DFT results

Formula	Symmetry	Functional	Density of states within about 0.4 eV of the Fermi level [states/eV per atom]
InAl$_{5}$Rh$_{2}$Y$_{6}$Ge$_{4}$	Amm2	GAM	0.356